First-principles data

According to DFT-PBEsol, a neutral Nb vacancy (site 1 of 2) in Nb6O (C2/m) (28-atom cell, Nb-rich) has an energy of formation of 3.21 eV.